DFT results

When ScGaAl [P-6m2, hexagonal] is calculated with LDA (remark: without LO-TO splitting), the highest zone-center phonon frequency is 350 cm⁻¹.

When K2YBiSe4 [P2/m, monoclinic] is calculated with PBEsol, the shear modulus (Hill average) is 22.62 GPa, the Young's modulus (Hill average) is 56.47 GPa, the highest zone-centre vibration of the computed cell is 190.9 cm⁻¹, the Poisson's ratio (Hill average) is 0.248, the longitudinal speed of sound in a polycrystal is 3.691 km/s and the transverse speed of sound in a polycrystal is 2.136 km/s.

We ran r2SCAN on ordered Cd0.6Mg0.4Te [I-4m2, tetragonal] and found that its formation energy is -0.76 eV per atom.

When L12 Ni3Mn is calculated with r2SCAN (remark: without LO-TO splitting), the highest zone-center phonon frequency is 299 cm⁻¹.

When ordered PbSe0.5Te0.25S0.25 [Cm, monoclinic] is calculated with PBEsol (remark: doubtful), the mean electron effective mass is 0.11 electron masses.

We ran HSE06 on D022 TaAl3 [I4/mmm, tetragonal] (+0.75% shear strain between [100] and [001]) (remark: without LO-TO splitting) and found that its highest zone-center phonon frequency is 364 cm⁻¹.

We ran HSE06 on ordered Zn0.5Hg0.5S0.25Se0.5Te0.25 [Pmm2, orthorhombic] and found that its formation energy is -0.53 eV per atom.

We ran PBEsol on TaAl2Cu [P4/mmm, tetragonal] (remark: without LO-TO splitting) and found that its highest zone-center phonon frequency is 374 cm⁻¹.

We ran PBEsol on V2TaNbC4 [P2/m] and found that its volume is 9.9 Å³ per atom.

We ran LDA on Mg3Y2Zr [P4/mmm, tetragonal] and found that its density of states within about 0.2 eV of the Fermi level is 1.109 states/eV per atom.

When ordered In0.2Ga0.8As0.8P0.2 [Imm2, orthorhombic] is calculated with TASK, the calculated band gap is 1.43 eV.

When SrPb5Te6 [C2/m, monoclinic] is calculated with HSE06, the calculated smallest direct gap is 1.548 eV.